1. triclinic Bi4Sb2S2Te7 (P1): TASK me* 0.20 m0
2. trigonal Li2ReBr6 (P-31m): LDA (remark: not the ground state; doubtful) me* 1.79 m0
3. Al8P5Bi3 (Pm): r²SCAN (remark: doubtful: the gap is so narrow that the bands may be inverted) me* 0.26 m0
4. monoclinic In2SSe2 (C2/m), 2D sheet, 2 ML: HISS me* 0.19 m0
5. tetragonal MgAg2SiS4 (I-42m): r²SCAN me* 0.25 m0
6. orthorhombic SnSeCNF (Pnma): rev-vdW-DF2 me* 0.63 m0
7. monoclinic Ga6Se5S (Cm), 2D sheet, 2 ML: HSE06+D3(BJ) (remark: doubtful) me* 0.19 m0
8. monoclinic Ba4Mg4Bi2SbAsH4 (Pm): LDA me* 0.32 m0
9. BaSb2B2O7 (R32): r²SCAN me* 0.66 m0
10. K2Li4SbAs (Pmm2): PBEsol me* 0.23 m0
11. monoclinic MgAl2Te4 (C2): r²SCAN (remark: doubtful) me* 0.60 m0
12. monoclinic Ag2In2Te3S (C2): r²SCAN me* 0.07 m0